First-principles data

r2SCAN+rVV10 gives the (314̄2) surface plane of PtICl (R3̄m) a specific surface energy of 0.15 J m-2.
PBEsol predicts that the (010) surface of Ba3CuGa2 (C2/c) has a specific surface energy of 0.40 J m-2.
r2SCAN predicts that the (110) surface of Ag2InGaTe4 (I-4) has a specific surface energy of 0.28 J m-2.
r2SCAN gives the (21̄1̄6) surface plane of Hf₃ZrO (R3) a specific surface energy of 2.01 J m-2.